When monoclinic PtVHf₂Si₄ (Pm, no. 6) is calculated with DFT (PBEsol), the density of states within about 0.2 eV of the Fermi level is 0.482 states/eV per atom.